DFT results

Within B2GP-PLYP-D3(BJ)//ωB97X-D3(BJ), the gas-phase dissociation SiBr(NMe2)2 → SiBr(NMe2) + NMe2 (remark: not checked against measurements) is found to have a bond dissociation energy at 0 K of 1.99 eV.
Disorder due to antisite defects in Al3Hf (I4/mmm) (D022 structure, long-range order parameter 0.00, where 1 is ordered and 0 random) was studied in PBEsol (remark: a cell changed shape, which a film might not allow), where its typical distance from Hf to the nearest Hf equals 2.97 Å, its typical distance from Hf to the nearest Al equals 2.81 Å and its typical distance from Al to the nearest Al equals 2.74 Å.
the clean α-Al2O3(0001) surface with an adsorbed Sn_3 cluster (unreacted with the surface) was studied in r2SCAN+rVV10 (remark: this method missed its lab check), where its energy of the heaped or upright form less the flat-lying form equals 1.20 eV.
the aqueous cleavage of the Si-O bond of SiF3-OSiF3 (a cluster model of SiO2) by F⁻ (3 further explicit waters, etchant at 1 mol/L, associative path) was studied in r2SCAN-D4/SMD//B3LYP-D4 (remark: this method missed its lab check), where its Gibbs energy barrier at 25 °C (largest rise from the reactants or any minimum reached first) equals 34.1 kJ/mol and its log10 of the Eyring rate per bond in s⁻¹ (25 °C, 1 mol/L of etchant) equals 6.8.
initially bare NiSi(010), in the setting Pnma, whose b is the shortest axis, after adsorbing 7.1 Cl per nm² (1.13 nm² cell) was studied in r2SCAN+rVV10 (remark: a rebuilt layer, which a real surface needn't reach; the starting surface has a lower form), where its work function equals 5.43 eV and its change in work function from the unmodified surface equals 0.65 eV.
Nb3Ni2Si (Fd-3m) (r2SCAN structure) was studied in PBEsol + Boltzmann transport with a constant relaxation time (remark: the same calculation in r2SCAN missed its lab check on Hall coefficients for a constant mean free path; may not be converged), where its ordinary weak-field Hall coefficient at 295 K (negative if electron-like) equals -1.68 ×10⁻¹⁰ m³/C.
A Br atom (bonded to 3 Cu of the surface) of reacted BrF3 (split into Br (on Cu) and 3 × F (on Cu)) on clean Cu(111) (coverage 1.14 per nm²) was studied in PBEsol ΔSCF on r2SCAN+rVV10 geometries (remark: its lab check passed, but had no case like this; other products may be lower), where its core-level Br 3d5/2 binding energy (from the Fermi level, calibrated to one measured line) equals 68.74 eV.
A surface Si atom (bonded to O and 3 N; 3.4 Å below the surface's top heavy atom; one of 3 alike) of amorphous Si2N2O with 1.7 NH2, 3.4 OH and 3.4 NH per nm² was studied in HSE06 ΔSCF on r2SCAN+rVV10 geometries (remark: its lab check passed, but had no case like this; one small patch, and a learned potential made the glass; the surface is metastable, as it has a lower form), where its core-level Si 2p3/2 binding energy (from the vacuum level, calibrated to one measured line) equals 106.59 eV and its core-level Si 2p3/2 binding-energy shift (relative to the substrate's own line) equals -0.12 eV.
The reaction O-H* + Hf(NMe2)4 → O-Hf(NMe2)3* + HNMe2 (Hf(NMe2)4 = tetrakis(dimethylamido)hafnium) at a full inhibitor layer of butyltrihydroxysilane (bound by Si(nBu)(OH)3 + H* → SiC4H11O2* + H2O; 2.8 per nm²) on amorphous SiO2 with 4.1 OH per 100 Å² of surface (1.45 nm² cell, gas at 10 Pa) was studied in transition-state theory on HSE06-D3(BJ)//r2SCAN+rVV10 (remark: not checked against measurements; an unconfirmed saddle; one patch of a glass that a learned potential made; the separated products may be too high; the slab has a lower form; with estimated vibrations), where its log10 of the net rate per site in s⁻¹, ignoring competing reactions (150 °C) equals -2.7, its log10 of the net rate per site in s⁻¹, ignoring competing reactions (250 °C) equals -3.2 and its log10 of the net rate per site in s⁻¹, ignoring competing reactions (350 °C) equals -3.5.
A Br atom (bonded to Al of the surface) of reacted HBr (split into Br (on Al) and H (on Al)) on clean Al(111) (coverage 0.91 per nm²) was studied in RPBE ΔSCF on r2SCAN+rVV10 geometries (remark: its lab check passed, but had no case like this; other products may be lower), where its core-level Br 3d5/2 binding energy (from the Fermi level, calibrated to one measured line) equals 68.47 eV.
Within rev-vdW-DF2, CH3CHC(O)CCHC/Mo(110) is found to have a net Bader charge on the adsorbate of -2.12 e, a work function change on adsorption (one adsorbate per 1.12 nm²) of -0.37 eV and a highest harmonic wavenumber of the adsorbate of 3013 cm-1.
the gas-phase reaction GeCpMe3 → GeCpMe2 + Me was studied in a collision-limit estimate on ωB97M(2)//PBE0-D3(BJ) (remark: not checked against measurements), where its log10 of an upper bound on the high-pressure rate constant in s⁻¹ (200 °C) equals -18.7, its log10 of an upper bound on the high-pressure rate constant in s⁻¹ (300 °C) equals -12.2 and its log10 of an upper bound on the high-pressure rate constant in s⁻¹ (400 °C) equals -7.6.
Within HSE06 (relaxed in HSE06), an O2_i molecule in a-In-Ga-Zn-O at an In:Ga:Zn atomic ratio of 1:3:6 (at a site beside a void where it rests at charge 0 as a triplet O2 molecule, with O bonded to no metal, and O bonded to no metal) (remark: a learned potential made the glass; not checked against measurements, and a related check on crystals missed; one site in one model) is found to have a transition level below conduction band (0/-2) of 0.54 eV, a transition level below conduction band (0/-1) of 0.34 eV and a transition level below conduction band (-1/-2) of 0.73 eV.
Within ωB97M-V//ωB97X-D3(BJ), gaseous Hf(SH)2 (name: bis(sulfanyl)hafnium) is found to have an electronic energy of the triplet relative to the singlet of 0.57 eV.
P21/c Hf0.25Zr0.75O2 with 3.12% of the cations replaced by Ca, charge-balanced by O vacancies at 1.56% site concentration (stress-free, one quasi-random Zr24Hf7CaO63 cell) was studied in r2SCAN+rVV10, where its effective coordination number of Ca equals 5.9, its mean bond length of Ca equals 2.272 Å, its effective coordination number of Zr equals 6.6, its mean bond length of Zr equals 2.138 Å, its effective coordination number of Hf equals 6.7 and its mean bond length of Hf equals 2.130 Å.
Rh_5 on clean MgO(100) (unreacted with the surface) was studied in rev-vdW-DF2 (remark: the same calculation in r2SCAN+rVV10 missed its lab check; the flat form isn't level), where its energy of the heaped or upright form less the flat-lying form equals -1.69 eV.